Calculated properties

When a 2D sheet of CdCl₂ [R-3m, no. 166] (2 monolayers) is calculated with HSE06@PBE, the E_vac − E_VBM is 8.91 eV.